DFT results

- Hf5CN4 [I4/m, #87], neutral carbon antisite on the nitrogen site, 30-atom cell, chemical potentials of the pure elements: LDA (remark: doubtful: it includes the strain energy of another functional's geometry) defect formation energy 2.36 eV
- GaSb [P3m1], neutral Ga-on-Sb antisite, 36-atom cell, Sb-rich: GGA-PBEsol (remark: doubtful) defect formation energy 1.09 eV
- TiZrBa2O6 [Fm-3m, #225], neutral barium vacancy, 40-atom cell, chemical potentials of the pure elements: GGA-PBEsol (remark: doubtful: it includes the strain energy of another functional's geometry) defect formation energy 8.92 eV
- YB6 [Pm-3m, #221], neutral interstitial nitrogen atom, 28-atom simulation cell, Y-rich chemical potentials: r²SCAN defect formation energy 1.28 eV
- SnSi5C6 [Cm, #8], neutral carbon vacancy (site 1 of 6), 36-atom cell, chemical potentials of the pure elements: r²SCAN defect formation energy 2.00 eV
- Nb2TaN3 [P-6m2, #187], neutral niobium antisite on the tantalum site, 24-atom cell, chemical potentials of the pure elements: r²SCAN defect formation energy 0.00 eV
- BaNa4S2Br2 [P4/mmm, #123], neutral interstitial hydrogen atom, 36-atom cell, chemical potentials of the pure elements: MACE-MPA-0+D3(BJ) (machine-learned potential) defect formation energy 0.95 eV
- Zn2SSe [P-4m2, #115], neutral selenium antisite on the sulfur site, 32-atom cell, chemical potentials of the pure elements: r²SCAN defect formation energy 0.27 eV